Simulation summary

* AuY<sub>4</sub>Se<sub>2</sub>S (space group No. 10): DFT-r2SCAN EFG tensor eigenvalue V<sub>zz</sub> for S -1.50 ×10²¹ V/m², EFG asymmetry parameter η at the S site 0.97, S NQCC (absolute value) 2.51 MHz, max. NQR freq. (S) 1.44 MHz
* RhRuSc<sub>6</sub> (space group No. 139): DFT-r2SCAN CIELAB lightness 72, color coordinate a* 0.00, CIELAB yellow-blue coordinate b* 1, CIE 1976 a,b chroma 1